DFT results

compound  system  theory  remark  result
polar o-phase (Pca21) Hf0.5Zr0.5O2 (111) film with 5 layers of metal ions and vacuum on both sides  polar axis c, Hf and Zr in alternate planes, at -1.5% biaxial strain, bare  r2SCAN+rVV10  not checked against measurements  out-of-plane distance between metal-ion layers 1 and 2, numbered from the positively poled face 3.000 angstrom; out-of-plane distance between metal-ion layers 2 and 3, numbered from the positively poled face 3.009 angstrom; out-of-plane distance between metal-ion layers 3 and 4, numbered from the positively poled face 3.009 angstrom; out-of-plane distance between metal-ion layers 4 and 5, numbered from the positively poled face 2.999 angstrom
free-standing HfO2 slab (parent phase: tetragonal P42/nmc, orientation: (112), cation layers: 8)  indexed on a 3.6 × 3.6 × 5.2 Å cell, with 3 HF taken up on each face per 36 Å² cell  r2SCAN+rVV10  not checked against measurements; it may have no barrier to the lower form; only metastable  interlayer spacing between cation layers 1 and 2 (numbered from the surface, averaged over both faces) 1.709 angstrom; interlayer spacing between cation layers 2 and 3 (numbered from the surface, averaged over both faces) 1.917 angstrom; interlayer spacing between cation layers 3 and 4 (numbered from the surface, averaged over both faces) 1.796 angstrom; interlayer spacing between cation layers 4 and 5 (numbered from the surface, averaged over both faces) 1.840 angstrom
m-ZrO2 (-111) slab in vacuum (P21/c, 5 cation layers)  with 4 H2O taken up on each face per 44 Å² cell  r2SCAN+rVV10  not checked against measurements  interlayer spacing between cation layers 1 and 2 (numbered from the surface, averaged over both faces) 3.159 angstrom; interlayer spacing between cation layers 2 and 3 (numbered from the surface, averaged over both faces) 3.168 angstrom